Interstitial Ni atom at the C-type core of the Frank partial of vacancy character in hexagonal CSi (P6_3mc) (4H polytype, Burgers vector 1/4[0001], line along ⟨11-20⟩, fault plane (0001), lowest core structure found, one defect per 12.3 Å of line) was studied in HSE06 on r²SCAN geometries (remark: the same calculation in r2SCAN missed its lab check in Si; the clean core has a lower form, which was corrected for; the core shifts or is rebuilt, so it depends on the defects' spacing), where its defect–dislocation binding energy at E_F = E_V + 0.74 eV, positive for attraction equals 4.53 eV and its defect–dislocation binding energy at E_F = E_V + 2.27 eV, positive for attraction equals 3.68 eV.